Within DFT (r2SCAN), RuRhIn2 [P4/mmm] is found to have an ε2^inter(0.5 eV) of 30, an ε2^inter(0.75 eV) of 19, an ε2^inter(1 eV) of 18, an ε2^inter(1.25 eV) of 17, an ε2^inter(1.5 eV) of 19 and an ε2^inter(2 eV) of 15.

Within DFT (r2SCAN), La5Ga2Sn5 [C2/m] is found to have an ε2^inter(0.5 eV) of 38, an ε2^inter(0.75 eV) of 31, an ε2^inter(1 eV) of 28, an ε2^inter(1.25 eV) of 31, an ε2^inter(1.5 eV) of 25 and an ε2^inter(2 eV) of 18.